1. V_O with 2 N substituting for 2 adjacent O, near the amorphous HfO2/amorphous In2O3 interface, 0.6 Å into the amorphous In2O3 from interface 1: HSE06 (remark: one site in one model; one charge is only metastable; the glass itself may hold the carrier; this method missed its lab check) E(-1/-2) − E_V, with E_V of amorphous In2O3 2.77 eV